When Cd<sub>3</sub>Te<sub>2</sub>Se (Cc) (temperature: 600, bands: hse06, carriers: holes, doping: 19) is calculated with derived from AMSET without the carriers' screening of phonons (r2SCAN's bands fitted to HSE06's, with spin-orbit coupling), and from the phonons' Boltzmann equation (r2SCAN+rVV10), the figure of merit zT at 600 K and optimal hole doping, with κ<sub>l</sub> scaled from its 300 K value is 0.326.